* CaMg9Au3 [C2/m]: r2SCAN Bader partial charge averaged over Ca sites 1.33 e, Bader partial charge averaged over Mg sites 1.12 e, Bader partial charge averaged over Au sites -3.81 e
* orthorhombic W₂RuB₂ [Immm]: r2SCAN Bader partial charge averaged over W sites 0.91 e, Bader partial charge averaged over Ru sites -0.48 e, Bader partial charge averaged over B sites -0.67 e
* monoclinic ZnAs₄ [P2₁/c]: r2SCAN Bader partial charge averaged over Zn sites 0.65 e, Bader partial charge averaged over As sites -0.16 e
* tetragonal CuNi₂F₆ [P4₂/mnm]: r2SCAN+U Bader partial charge averaged over Cu sites 1.47 e, Bader partial charge averaged over Ni sites 1.51 e, Bader partial charge averaged over F sites -0.75 e
* trigonal CsAgTiCl₆ [P312]: r2SCAN+rVV10 Bader partial charge averaged over Cs sites 0.90 e, Bader partial charge averaged over Ag sites 0.66 e, Bader partial charge averaged over Ti sites 2.12 e, Bader partial charge averaged over Cl sites -0.61 e
* hexagonal Mn₃Fe₂Ge₃ [P6₃/mcm]: r2SCAN Bader partial charge averaged over Mn sites 0.56 e, Bader partial charge averaged over Fe sites 0.19 e, Bader partial charge averaged over Ge sites -0.69 e
* orthorhombic Rb₂Hg₂Bi [Immm]: r2SCAN+rVV10 Bader partial charge averaged over Rb sites 0.73 e, Bader partial charge averaged over Hg sites -0.38 e, Bader partial charge averaged over Bi sites -0.71 e
* tetragonal SrRuAsF [P4/nmm]: r2SCAN Bader partial charge averaged over Sr sites 1.60 e, Bader partial charge averaged over Ru sites -0.22 e, Bader partial charge averaged over As sites -0.51 e, Bader partial charge averaged over F sites -0.87 e
* TbNi4Cd [F-43m]: r2SCAN Bader partial charge averaged over Tb sites 1.47 e, Bader partial charge averaged over Ni sites -0.39 e, Bader partial charge averaged over Cd sites 0.09 e
* tetragonal KZn₂Ge₂ [I4/mmm]: r2SCAN Bader partial charge averaged over K sites 0.73 e, Bader partial charge averaged over Zn sites 0.22 e, Bader partial charge averaged over Ge sites -0.58 e
* hexagonal MnRh₃Ge₂ [P6₃/mmc]: r2SCAN Bader partial charge averaged over Mn sites 0.96 e, Bader partial charge averaged over Rh sites -0.56 e, Bader partial charge averaged over Ge sites 0.36 e
* Sc3Fe [Pnma]: r2SCAN Bader partial charge averaged over Fe sites -2.81 e
* Cs2AuBrF8 [Immm]: r2SCAN Bader partial charge averaged over Cs sites 0.95 e, Bader partial charge averaged over Au sites 1.52 e, Bader partial charge averaged over Br sites 1.52 e, Bader partial charge averaged over F sites -0.62 e
* KAgNpBr6 [P-31c]: r2SCAN+U Bader partial charge averaged over K sites 0.87 e, Bader partial charge averaged over Ag sites 0.56 e, Bader partial charge averaged over Np sites 2.20 e, Bader partial charge averaged over Br sites -0.60 e
* rhombohedral V₇W₆ [R3̄m]: r2SCAN Bader partial charge averaged over V sites 0.38 e, Bader partial charge averaged over W sites -0.44 e
* orthorhombic RaUO₄ [Pbcm]: r2SCAN Bader partial charge averaged over Ra sites 1.68 e, Bader partial charge averaged over U sites 2.99 e, Bader partial charge averaged over O sites -1.17 e